First-principles data

compound & case & theory & remark & minimum segregation energy over all sites, relative to a substitutional site in bulk Si (negative if bound) [eV] \\
\hline
As substituting for Si at the Σ13 (510)[001] symmetric tilt grain boundary in diamond-cubic Si & charge +1, one solute atom per 1.51 nm² & r²SCAN & not checked against measurements; no finite-size charge correction & -0.19 \\